DFT results

| Formula | Space group | Method | Result |
|---|---|---|---|
| Ca1 Ga1 H1 Sn1 | P3m1 | r2SCAN shifted to the HSE06 gap | RI at 589 nm (polarization ⊥ c) 5.26; index of refraction for c-polarized light (589 nm) 4.18 |
| Li1 Na2 O4 Rh1 | P2/m | r²SCAN | effective mass of electrons 13.00 m_e |
| Mg1 O4 Sr1 Zn2 | I-42m | r2SCAN with spin–orbit coupling | band gap E<sub>g</sub> including spin-orbit coupling (r2SCAN) 2.00 eV |
| Cu1 In3 Y2 | Cm | r²SCAN | n(Y 4d) per atom summed over filled states 2.1; yttrium 4d band centre (filled states only, Fermi level at zero) -1.97 eV; n(Cu 3d) per atom summed over filled states 9.7; copper 3d band centre (filled states only, Fermi level at zero) -3.05 eV; n(In 5s) per atom summed over filled states 1.1; indium 5s band centre (filled states only, Fermi level at zero) -6.07 eV |